Simulation summary

[vdW-DF] P3Ta2 (space group P-6m2), lattice fixed to that of Mo2P3: DOS within ~0.2 eV of E_F = 0.666 states/eV per atom
[HSE06] CrMnNb2 (space group Fm-3m), -2% axial strain in the [001] direction: DOS within ~0.2 eV of E_F = 0.674 states/eV per atom, avg. Fermi velocity v_F = 4.966 10⁵ m/s, elastic strain energy = 7.042 meV atom⁻¹, uniaxial normal stress (compression negative) = -8.378 GPa
[r2SCAN+rVV10] Fe7Al2 (space group P-3m1), at 3 GPa: DOS within ~0.2 eV of E_F = 0.490 states/eV per atom, spin polarisation in the vicinity of the Fermi level = -37.39 %, largest atomic spin magnetic moment = 2.604 Bohr magnetons
[HSE06] DyPdBi (space group F-43m) (remark: not the ground state): DOS within ~0.2 eV of E_F = 2.324 states/eV per atom, spin polarisation in the vicinity of the Fermi level = -98.19 %, largest atomic spin magnetic moment = 4.948 Bohr magnetons
[PBEsol] Ta2V3Cu (space group R-3m): DOS within ~0.2 eV of E_F = 1.192 states/eV per atom, G_H = 81.93 GPa, Young's modulus (Voigt–Reuss–Hill average) = 217.3 GPa, single-crystal elastic constant C11 = 303.8 GPa, single-crystal elastic constant C12 = 158.8 GPa, single-crystal elastic constant C13 = 144.8 GPa
[LDA] ordered Ti2Ge0.5Si0.5 (space group I422): DOS within ~0.2 eV of E_F = 0.524 states/eV per atom
[PBEsol] B5P3NSb (space group R3m): DOS within ~0.2 eV of E_F = 0.089 states/eV per atom
[PBEsol] TiW6 (space group R-3m): DOS within ~0.2 eV of E_F = 0.400 states/eV per atom, G_H = 128.3 GPa, Young's modulus (Voigt–Reuss–Hill average) = 335.6 GPa, single-crystal elastic constant C11 = 460.3 GPa, single-crystal elastic constant C12 = 204.7 GPa, single-crystal elastic constant C13 = 211.4 GPa
[r2SCAN+SOC] Ta3Cu2 (space group I4/mmm), at 4 GPa: DOS within ~0.2 eV of E_F = 0.537 states/eV per atom
[optB88-vdW] Al5PtRu4 (space group P4/mmm): DOS within ~0.2 eV of E_F = 0.632 states/eV per atom
[PBEsol] O5VW (space group Amm2): DOS within ~0.2 eV of E_F = 0.390 states/eV per atom, spin polarisation in the vicinity of the Fermi level = 69.17 %, largest atomic spin magnetic moment = 0.584 Bohr magnetons
[HISS] CoCu7 (space group Fm-3m), lattice fixed to that of Rh7Co: DOS within ~0.2 eV of E_F = 0.246 states/eV per atom, spin polarisation in the vicinity of the Fermi level = 2.07 %, largest atomic spin magnetic moment = 2.044 Bohr magnetons
[GW (G0W0 from PBEsol)] CdI2-type Te2Ti, +0.5% axial strain in the [1-100] direction: DOS within ~0.2 eV of E_F = 0.348 states/eV per atom, avg. Fermi velocity v_F = 4.051 10⁵ m/s
[PBEsol] IrPtScSn (space group I-4m2): DOS within ~0.2 eV of E_F = 0.262 states/eV per atom, avg. Fermi velocity v_F = 3.173 10⁵ m/s, G_H = 73.13 GPa, Young's modulus (Voigt–Reuss–Hill average) = 194.0 GPa, single-crystal elastic constant C11 = 244.0 GPa, single-crystal elastic constant C12 = 152.6 GPa
[HISS] C2NbTa2 (space group R-3m): DOS within ~0.2 eV of E_F = 0.220 states/eV per atom
[SCAN] La3As2Sb (space group P-3m1): DOS within ~0.2 eV of E_F = 0.080 states/eV per atom
[LDA] C2Ge3Pb3 (space group Pmm2): DOS within ~0.2 eV of E_F = 0.281 states/eV per atom
[vdW-DF-cx] Hf2SSe2Te (space group P3m1): DOS within ~0.2 eV of E_F = 0.205 states/eV per atom
[r2SCAN+D3(BJ)] In4N3P (space group P3m1): DOS within ~0.2 eV of E_F = 0.076 states/eV per atom
[LDA] Ba2GaPd3 (space group Pmm2), lattice fixed to that of Ba2Au3Ga: DOS within ~0.2 eV of E_F = 0.466 states/eV per atom
[HSE06] B2InNb4P (space group P-6m2): DOS within ~0.2 eV of E_F = 0.176 states/eV per atom
[WC] TaCrC (space group P3m1): DOS within ~0.2 eV of E_F = 0.445 states/eV per atom, avg. Fermi velocity v_F = 3.861 10⁵ m/s
[PBEsol] ScRhCuAu (space group Pmmm): DOS within ~0.2 eV of E_F = 0.136 states/eV per atom, G_H = 71.89 GPa, Young's modulus (Voigt–Reuss–Hill average) = 188.7 GPa, Drude ħω_p (rms average over x, y and z) = 3.129 eV, orientationally averaged ρλ figure of merit = 35.34 10⁻¹⁶ Ω m², Hill-averaged Poisson ratio = 0.312
[vdW-DF-C09] AuNiSb2 (space group P-3m1): DOS within ~0.2 eV of E_F = 0.429 states/eV per atom, avg. Fermi velocity v_F = 6.832 10⁵ m/s
[rVV10] Sn2Te6Ti (space group C2/m): DOS within ~0.2 eV of E_F = 0.693 states/eV per atom
[r2SCAN] GaGeMn2 (space group I4mm): DOS within ~0.2 eV of E_F = 0.507 states/eV per atom, avg. Fermi velocity v_F = 5.435 10⁵ m/s, spin polarisation in the vicinity of the Fermi level = -6.00 %, largest atomic spin magnetic moment = 3.561 Bohr magnetons
[PBEsol] BiCaN (space group Pmmn) (remark: doubtful): DOS within ~0.2 eV of E_F = 0.160 states/eV per atom
[SOGGA] W2Mo (space group Fmmm): DOS within ~0.2 eV of E_F = 0.501 states/eV per atom, avg. Fermi velocity v_F = 7.634 10⁵ m/s
[PBEsol] Si2W3 (space group P4/mbm): DOS within ~0.2 eV of E_F = 0.497 states/eV per atom
[HISS] CuPtRhTa (space group F-43m): DOS within ~0.2 eV of E_F = 0.532 states/eV per atom, avg. Fermi velocity v_F = 5.068 10⁵ m/s
[r2SCAN] CGe3 (space group P3m1), -1.6% (10-10) biaxial strain: DOS within ~0.2 eV of E_F = 0.137 states/eV per atom, Drude ħω_p (rms average over x, y and z) = 2.414 eV, orientationally averaged ρλ figure of merit = 47.09 10⁻¹⁶ Ω m², elastic strain energy = 6.499 meV atom⁻¹, average in-plane stress (σ_xx + σ_yy)/2 (tensile > 0) = -3.860 GPa, avg. Fermi velocity v_F = 4.085 10⁵ m/s
[rev-vdW-DF2] CaLaRu2Sn2 (space group P4mm), +4.5% biaxial strain in the (001) plane: DOS within ~0.2 eV of E_F = 0.627 states/eV per atom, elastic strain energy = 48.92 meV atom⁻¹, average in-plane stress (σ_xx + σ_yy)/2 (tensile > 0) = 6.610 GPa